At the PBEsol ΔSCF on r2SCAN+rVV10 geometries level, a surface Zn atom (bonded to 3 O, and to O of the adsorbate; 1.5 Å below the adsorbate-free surface's top heavy atom) beside the adsorbed product of the step O-Sn(iPr)(NMe2)2* + H2O → O-Sn(iPr)(NMe2)(OH)* + HNMe2 (earlier: Sn(iPr)(NMe2)3 binds at O-H and loses NMe2 as HNMe2) on hydroxyl-terminated wurtzite ZnO(0001) with bridging OH at a surface density of 5.6 nm⁻² (adsorbed at an areal density of 0.92/nm²) (remark: its lab check passed, but had no case like this; the slab has an unscreened polarization field; the slab's own field lowers the top's lines by roughly 0.2 eV against the substrate's; the product may have lower forms) shows an E$_B$(Zn 2p3/2) − E$_B$(substrate Zn 2p3/2) of -0.10 eV.